Calculated properties

PtSnHfSe₆, neutral hafnium-on-tin antisite defect in a sheet, supercell size: 36 atoms | HSEsol | ionization energy 6.29 eV
Sb₂SeTe₂, 2D form | LAK | ionization energy 5.15 eV
AgBaI₃ (space group C2/m), (001)-oriented surface, slab thickness = 5.1 Å | HSE06 | ionization energy 6.59 eV
ScBiTe3, neutral Sc-on-Bi antisite in a sheet, 35-atom cell | r2SCAN+D3(BJ)-ATM (remark: doubtful) | ionization energy 6.22 eV
InNa₅O₄ (space group Pmmn), (100)-oriented surface, slab thickness = 11.0 Å | vdW-DF3-opt1 | ionization energy 4.14 eV
SnAg₂Se₂Te (space group Cmc2₁), (010)-oriented surface, slab thickness = 3.8 Å | HISS | ionization energy 5.90 eV
scheelite-type CaMoO4 (space group I41/a), (001) surface, 11.3 Å film | LDA | ionization energy 7.73 eV
WBaN₃ (space group C2/m), (001)-oriented surface, slab thickness = 12.4 Å | r2SCAN | ionization energy 3.40 eV
HfGeO4 (space group P21212), (010) surface, 10.0 Å film | HSE06 | ionization energy 7.56 eV
Li₂SeI₆ (space group R-3), 2D form, 2-layer-thick film | LDA | ionization energy 6.48 eV
ordered SnSe₁.₅Te₀.₅ (space group Pmn2₁), 2D form, 1L nanosheet | r2SCAN+D3(BJ) (remark: doubtful) | ionization energy 5.53 eV
Ba2NH (space group P-3m1), (11-20) surface, 3.9 Å film | r2SCAN | ionization energy 1.74 eV